Simulation summary

1. P at the Σ19 (116)[1-10] symmetric tilt grain boundary in bcc Mo, one solute atom per 0.61 nm²: RPBE (remark: only its sign in r2SCAN was checked against measurements) ΔW_sep per solute atom (Rice-Wang), solute at the most stable site of either fracture surface, negative for embrittlement -0.81 eV